{"formula": "unsupported (001) thin film of brookite-phase TiO₂ with 6 cation layers", "case": "indices based on a 9.2 × 5.4 × 5.1 Å unit cell, F substituted for 2 O per 50 Å² on each face, 2 F per O removed", "xc": "r²SCAN+rVV10", "remark": "not checked against measurements; these methods wrongly put other TiO2 phases below rutile", "energy relative to the bulk rutile (P42/mnm) phase and free HF and H2O at 0 K [meV per cation]": -7.1, "E_bulk(parent crystal) − E_bulk(rutile, P42/mnm) [meV per cation]": -15.8}